crystal  space group  measured  theory  result
W₄As₂Se₁₁  P3, trigonal  -  r2SCAN+rVV10  V/N 25 Å3/atom
C  Ia3̄, cubic  C (diamond, Fd-3m): formation enthalpy 1.896 kJ/mol (298 K)  r2SCANh  formation energy per atom 0.8 eV/atom